Computed values

* chalcopyrite MgSiN<sub>2</sub>, +1% strain applied along the [110] axis: PET-OMAD-S+D3(BJ) (machine-learned potential) elastic strain energy 0.554 meV/atom, uniaxial normal stress (compression negative) 1.661 GPa
* Co<sub>3</sub>Zn<sub>2</sub>O<sub>8</sub> (No. 186), -1% (0001) biaxial strain: SevenNet-0+D3(BJ) (machine-learned potential) elastic strain energy 1.182 meV/atom, average in-plane stress (tensile positive) -1.974 GPa
* HfSSe (No. 156), +1.5% (0001) biaxial strain: PBE+D3(BJ) elastic strain energy 4.118 meV/atom, average in-plane stress (tensile positive) 2.185 GPa
* FeCuIr<sub>4</sub>Se<sub>8</sub> (No. 216), +0.5% strain applied along the [001] axis: PET-OMat-S (machine-learned potential) (remark: not the ground state) elastic strain energy 0.119 meV/atom, uniaxial normal stress (compression negative) 0.387 GPa